Simulation summary

Compound & Symmetry & Case & Method & Remark & Result \\
\hline
Ga$_4$AlSb$_5$(100) surface & I$\bar{4}$m2 & 6.5 Å film & DFT (LDA) & - & electron affinity 4.77 eV \\
ScHI2 & R3m & - & HSE06+D3(BJ) & doubtful & electron effective mass 0.84 electron masses \\
In$_5$Al$_3$N$_8$ & Pm & S substituting for N (site 1 of 6), 1 in 16 & DFT-r2SCAN & - & lattice constant a 5.469 Å; lattice constant b 6.823 Å; lattice constant c 5.968 Å; mean distance from the doped site to its 4 nearest neighbours 2.456 Å; change in volume per atom 3.756 % \\
HfPtSi$_2$ & Pmn2$_1$ & - & DFT-PBEsol & - & volume 15.2 Å³ per atom \\